Simulation summary

C2HgN2S2 [C2/m] / rev-vdW-DF2 / hole mass (harmonic mean over directions) 1.073 m_e